Computed values

polar orthorhombic (Pca21) ZrO2 with Ba on 6.25% of the cation sites and compensating vacancies on 3.12% of the O sites, (111) film at 0% biaxial strain, one quasi-random Zr30Ba2O62 cell, lowest unconstrained path found for polarization reversal in 32 formula units by r²SCAN (remark: not checked against measurements) -> energy barrier for polarization reversal 27.6 meV per formula unit
wurtzite ZnO in P63mc, Pd on Zn's site, charge 0, spin 1, about Cs symmetry, nucleus: Zn with 4 O at 1.96 to 1.98 Å, 3.16 Å from the atom with the most spin, mean of 2 alike by PBEsol on HSE06 geometries -> quadrupole coupling constant of ⁶⁷Zn -4.02 MHz, ∫(ρ↑ − ρ↓) dV over the atom's Voronoi cell 0.012 electrons
transition state of the gas-phase ligand exchange Pt(MeCp)(CH3)3 + Al(C2H5)3 → Pt(C2H5)(MeCp)(CH3)2 + Al(C2H5)2(CH3), step 1 of the 2-step path with 2S+1 = 1 by ωB97X-D3(BJ) -> r_Al–C (bond formed during the reaction) 2.35 angstrom, aluminum-carbon bond order from Mayer analysis for the bond that the reaction forms 0.34
GaAs, Ga$_{As}$-Vac$_{As}$, lowest-energy configuration for each charge state by DD-r2SCAN -> V$_{rel}$ (q = 0) -7.3 Å³, biaxial strain coefficient of the defect formation energy ((001) plane, tensile positive), lowest value over all orientations, charge state 0 30 meV/%, largest (most positive or least negative) strain derivative of the formation energy among defect orientations, (001) biaxial tension, q = 0 58 meV/%, minimum ∂E$_{form}$/∂ε over orientations, uniaxial tension along [110] with lateral relaxation, charge state 0 -47 meV/%, strain derivative of the defect formation energy for uniaxial stress along [110] (tensile strain positive), charge state 0, maximum over defect orientations 104 meV/%
the gas-phase protolysis BI(CH3)2 + HI → BI2CH3 + CH4 by ωB97X-D3(BJ) -> B–C interatomic distance for the bond that reacts in the first reactant 1.56 angstrom, Mayer bond order of the reacting B-C bond in the first reactant 1.22, net charge on the B atom in reactant 1 by Hirshfeld partitioning 0.16 e, length of the reacting H–I bond in the second reactant 1.61 angstrom, Mayer bond index for the H-I bond that reacts in the second reactant 0.99
HfZrO4 in Pc, La on Zr's site next to interstitial H, polar orthorhombic phase, Hf and Zr in alternate (001) planes, charge +1, spin 1/2, about C1 symmetry, nucleus: H with 1 O at 0.97 Å, 1 Hf at 2.40 Å, 1 Zr at 2.48 Å and 1 La at 2.92 Å, part of the defect, 5.01 Å from the atom with the most spin by PBEsol on HSE06 geometries (remark: a lower, rearranged state exists) -> isotropic ¹H HFCC a$_{iso}$ 0.00 MHz, ¹H anisotropic hyperfine constant b (A∥ = a + 2b) 0.45 MHz, ∫(ρ↑ − ρ↓) dV over the atom's Voronoi cell 0.000 electrons
α-cristobalite SiO2(101) with 4.9 single silanols per nm², band of the antisymmetric C-H stretch of CH3 bonded to Si (6 modes per cell) at the reacting site before the step O-SiMe3* + HfCl4 → O-HfCl3* + SiMe3Cl (earlier: SiMe3(NMe2) binds at O-H and loses NMe2 as HNMe2), 1.6 nm² cell by r2SCAN+rVV10 (remark: not checked against measurements) -> IR intensity per cell from the dynamic dipole normal to the surface 17 km/mol
the aqueous oxidation of the Ge-Si bond of Ge(OH)-Si at a corner of a ten-atom cage cut from silicon and capped with H, as on a (111) face, with Si elsewhere (a cluster model of SiGe) by H2O2, 3 further explicit waters, etchant at 1 mol/L, multistep oxidation by ωB97M-V/SMD//B3LYP-D4 (remark: this method missed its lab check; ωB97M-V's barriers for Ge and SiGe are far above those from measured etch rates) -> largest free energy barrier at 25 °C measured from the reactants or any preceding minimum 86.5 kJ mol⁻¹, log10 of the per-bond transition state theory rate in s⁻¹ at 25 °C in 1 M etchant -2.4, dilute-limit log k at 25 °C (k = second-order Eyring rate constant per bond in M⁻¹ s⁻¹) -2.4
wurtzite GaN in P63mc, Be on Ga's site next to Mn on Ga's site, charge -1, spin 2, about Cs symmetry, nucleus: Ga with 4 N at 1.94 to 1.97 Å, 3.1 Å from the atom with the most spin, mean of 2 alike by HSE -> ⁶⁹Ga quadrupole coupling constant 5.77 MHz, nuclear quadrupole coupling asymmetry η 0.45, ∫(ρ↑ − ρ↓) dV over the atom's Voronoi cell 0.008 electrons, s-orbital spin population in the atom's PAW sphere 0.004 electrons, p-orbital spin population in the atom's PAW sphere 0.006 electrons, d-orbital spin population in the atom's PAW sphere -0.001 electrons
lone niobium adatom on suspended monolayer 1H-MoTe$_2$ with a molybdenum monovacancy by r2SCAN+rVV10 (remark: not checked against measurements; leaving the opening costs more) -> activation energy for penetration of the sheet from its lowest-energy site 7.16 eV
abstraction SiHCl$_3$(g) + GeH$_3$(g) → SiHCl$_2$(g) + GeH$_3$Cl(g) by transition-state theory with Eckart tunneling on ωB97M-V//ωB97X-D3(BJ) -> log10 of the bimolecular rate constant in cm³/(molecule·s) at 100 °C (high-pressure limit) -26.1, log10 of the bimolecular rate constant in cm³/(molecule·s) at 200 °C (high-pressure limit) -23.2, log10 of the bimolecular rate constant in cm³/(molecule·s) at 300 °C (high-pressure limit) -21.3, log10 of the bimolecular rate constant in cm³/(molecule·s) at 400 °C (high-pressure limit) -20.0
bilayer of WSSe (Se-W-S from the bottom) on WSSe (S-W-Se from the bottom) sliding from AbA BcB to AbA CaC stacking, biaxial strain ε = -2%, site order: bottom to top, uppercase = anion by optB86b-vdW (remark: not checked against measurements; sensitive to the choice of valence shells) -> interlayer binding energy E$_b$ 24.97 meV/Å^2, sliding activation barrier E$_a$ 12.65 meV per unit cell, sliding barrier per area ΔE/A 1.457 meV/Å^2, critical shear stress for interlayer sliding 402 MPa